zirconium tantalum tin telluride (ZrTaSn2Te8) (space group P2/m, no. 10); r2SCAN+D3(BJ); average nearest-neighbor distance at the 3-coordinate Te site 2.916 Å
CoTeCl (space group C2/m); r2SCAN+rVV10; average nearest-neighbor distance at the 3-coordinate Te site 2.491 Å
titanium zirconium molybdenum telluride (Ti2ZrMoTe8) (space group P2/m, no. 10); rVV10; average nearest-neighbor distance at the 3-coordinate Te site 2.833 Å
W4Te3Se5 (space group Cm, no. 8); r2SCAN+D3(BJ); average nearest-neighbor distance at the 3-coordinate Te site 2.714 Å
hafnium tin platinum telluride (HfSn2PtTe8) (space group P2/m, no. 10); r2SCAN+D3(BJ); average nearest-neighbor distance at the 3-coordinate Te site 2.876 Å
CrPTe3 (space group C2/m, no. 12); rev-vdW-DF2; average nearest-neighbor distance at the 3-coordinate Te site 2.687 Å
zirconium titanium vanadium telluride (ZrTiVTe6) (space group Cm, no. 8); r2SCAN+D3(BJ) (remark: not the ground state); average nearest-neighbor distance at the 3-coordinate Te site 2.801 Å
vanadium molybdenum platinum telluride (VMo2PtTe8) (space group P2/m, no. 10); r2SCAN+rVV10; average nearest-neighbor distance at the 3-coordinate Te site 2.727 Å
titanium tin platinum telluride (TiSn2PtTe8) (space group Cm, no. 8); r2SCAN+rVV10; average nearest-neighbor distance at the 3-coordinate Te site 2.857 Å